Computed values

Task: estimate the PBEsol result for a (100)-oriented surface of zirconium dioxide [No. 137] (thickness t = 5.4 Å).
Answer: E_vac − E_VBM 4.76 eV

Task: estimate the LDA result for a (11-20)-oriented surface of Al3PAsSb [No. 156] (thickness t = 4.1 Å).
Answer: E_vac − E_VBM 5.73 eV

Task: estimate the PBEsol result for a sheet of BiSbTe3.
Answer: E_vac − E_VBM 5.14 eV

Task: estimate the LDA result for a sheet of InSb2Se4Br [C2/m] (1 layer).
Answer: E_vac − E_VBM 5.82 eV